Simulation summary

tetragonal Mg₂CuAl (P4mm, No. 99) by DFT (r2SCAN) => calculated E_gap 0.0 eV
tetragonal Pt₂Ag₃ (I4/mmm, No. 139), (001) slab, 10.3 Å film by WC => density of states within about 0.2 eV of the Fermi energy 0.515 states/eV per atom
Pb6CdSnS8 (P2/m), neutral Sn interstitial, 32-atom cell, from the pure elements by LAK (remark: doubtful: it includes the strain energy of another functional's geometry) => E_f 4.2 eV
C2N2H5Cl (Cmc21), sheet, 3 layers by rVV10 => electron effective mass 5.31 m_0
tetragonal Ti₄VIr₃ (I4/mmm, No. 139) by PET-OMat-S (machine-learned potential) => isotropic shear modulus μ (Hill approximation) 81.01 GPa, E_VRH 214.2 GPa, second-order elastic constant C11 313.7 GPa, second-order elastic constant C12 136.7 GPa, second-order elastic constant C13 141.6 GPa, second-order elastic constant C33 335.9 GPa
PdAsO4 (I41md), (110) surface, 9.2 Å film by SevenNet-0 (machine-learned potential) => surface energy 0.3 J m⁻²
LaYP2 (P4/mmm), neutral La vacancy, 32-atom cell by DFT (r2SCAN) => density of states within about 0.4 eV of the Fermi energy 0.350 states/eV per atom
FeAlF6 (R-3), neutral Fe-on-Al antisite, 32-atom cell, from the pure elements by hybrid DFT (HSE06) (remark: doubtful) => E_f 4.5 eV
Ni5Ag3 (Cmmm) by N12 => density of states within about 0.4 eV of the Fermi energy 1.470 states/eV per atom, spin polarization ratio near the Fermi energy -37.50 %, highest spin moment of any atom 0.409 μ_B
Pd4Fe3Pt5Co4Ni4 (I4mm) by DFT (r2SCAN) (remark: doubtful: it includes the strain energy of another functional's geometry) => formation energy from the elements -0.1 eV/atom
rhombohedral NiCr₂TiO₆ (R3, No. 146), Zr-for-Ti substitution, 1 in 4 by DFT (r2SCAN) => lattice parameter a 5.024 Å, c lattice constant 13.69 Å, average nearest-neighbor distance at the 6-coordinate dopant site 2.094 Å, ΔV_atom/V_atom 1.588 %
TiTa2NbC4 (I-4m2) by DFT (PBEsol) => formation energy from the elements -0.8 eV/atom
trigonal InAlPSb (P3m1, No. 156), (112̄0) slab, 10.6 Å film by DFT (r2SCAN) => electron affinity χ 3.9 eV
trigonal TiMoSiC₃ (P3m1, No. 156) by r2SCAN-L => density of states within about 0.4 eV of the Fermi energy 0.248 states/eV per atom
triclinic LiC₂HO₂ (P1̄, No. 2), (010) slab, 4.7 Å film by SCAN (remark: doubtful: the result may owe much to the strain of another method's geometry) => calculated E_gap 3.6 eV
tetragonal Ba₄Au₂O (I4/mmm, No. 139) by MACE-MPA-0 (machine-learned potential) => formation energy from the elements -1.1 eV/atom